We ran r2SCAN+rVV10 on the (10-1) facet of monoclinic Ni2MnTe3 (space group P21/m, #11) and found that its work function φ is 4.8 eV.
We ran DFT (r2SCAN) on the (103) facet of tetragonal CaMn2Ge2 (space group I4/mmm, #139) and found that its work function φ is 4.0 eV.
When the (111) facet of cubic Ni2TaAl (space group Fm-3m, #225) (no spin) is calculated with DFT (r2SCAN), the work function φ is 4.6 eV.
When the (210) surface of Fe2CoGa (space group F-43m) is calculated with DFT (r2SCAN), the work function φ is 4.3 eV.